compound & space group & theory & E$_{form}$ [eV/atom] \\
\hline
Ir5Bi & C2/m & DFT-r2SCAN & 0.04 \\